ZnHgSeTe in P3m1 by PET-OMAD-S (machine-learned potential) → G_VRH 15.73 GPa, E_VRH 42.48 GPa, elastic constant C11 64.19 GPa, elastic constant C12 37.60 GPa, elastic constant C13 33.63 GPa, elastic constant C33 91.97 GPa
Si5C7 in P1 by GFN1-xTB (tight binding) → G_VRH 117.7 GPa, E_VRH 294.4 GPa, maximum zone-centre phonon frequency ω_max of the modelled cell 1016 cm⁻¹, mixing energy relative to Si and C in the P43212 structure 256.6 meV atom⁻¹, νH 0.251, aggregate compressional wave velocity VP 10.63 km/s
palladium platinum telluride (PdPtTe2) in P2_1/m by PET-OMat-S (machine-learned potential) → G_VRH 16.29 GPa, E_VRH 43.74 GPa
CdMgZn2Te4 in Pm by PET-OMAD-S (machine-learned potential) → G_VRH 16.33 GPa, E_VRH 43.32 GPa, maximum zone-centre phonon frequency ω_max of the modelled cell 260.9 cm⁻¹, formation energy referenced to the Pm phases of CdZn3Te4 and CdMg3Te4 13.06 meV atom⁻¹, νH 0.327, aggregate compressional wave velocity VP 3.478 km/s
In3P2As in I-4m2 by DFT (PBE) → G_VRH 28.94 GPa, E_VRH 73.86 GPa, elastic constant C11 99.89 GPa, elastic constant C12 23.48 GPa, elastic constant C13 42.11 GPa, elastic constant C33 80.02 GPa
Zr4Ni3PdSn4 in P-43m by DFT (PBE) → G_VRH 67.76 GPa, E_VRH 171.2 GPa, maximum zone-centre phonon frequency ω_max of the modelled cell 220.9 cm⁻¹, formation energy referenced to the F-43m phases of ZrNiSn and ZrPdSn 7.835 meV atom⁻¹, νH 0.264, aggregate compressional wave velocity VP 5.214 km/s
HgSnN2 in P3m1 by PET-OMat-S (machine-learned potential) → G_VRH 33.99 GPa, E_VRH 91.35 GPa, elastic constant C11 138.5 GPa, elastic constant C12 81.19 GPa, elastic constant C13 62.02 GPa, elastic constant C33 193.6 GPa
SnPbSSe in R3m by DFT (PBEsol) → G_VRH 32.33 GPa, E_VRH 81.70 GPa, elastic constant C11 98.24 GPa, elastic constant C12 29.40 GPa, elastic constant C13 45.00 GPa, elastic constant C33 83.28 GPa
W4CdZnMg2O16 in C2 by MACE-MPA-0 (machine-learned potential) → G_VRH 51.99 GPa, E_VRH 136.5 GPa, maximum zone-centre phonon frequency ω_max of the modelled cell 851.8 cm⁻¹, formation energy referenced to the P2 phases of MgZnW2O8 and MgCdW2O8 4.709 meV atom⁻¹, νH 0.313, aggregate compressional wave velocity VP 5.218 km/s
Na2ZnGeO4 in C2221 by SevenNet-0 (machine-learned potential) → G_VRH 22.68 GPa, E_VRH 60.88 GPa, νH 0.342, aggregate compressional wave velocity VP 5.090 km/s, transverse wave speed cT in a polycrystalline solid 2.494 km/s, Debye characteristic temperature from elastic data 345.1 K
MoW2GeSi5 in Cm by PET-OMat-S (machine-learned potential) → G_VRH 151.0 GPa, E_VRH 362.8 GPa
zirconium cobalt bismuth antimonide (Zr4Co4Bi3Sb) in P-43m by PET-OMat-S (machine-learned potential) → G_VRH 72.26 GPa, E_VRH 179.7 GPa, maximum zone-centre phonon frequency ω_max of the modelled cell 235.8 cm⁻¹, formation energy referenced to the F-43m phases of ZrCoBi and ZrCoSb 3.637 meV atom⁻¹, νH 0.244, aggregate compressional wave velocity VP 4.758 km/s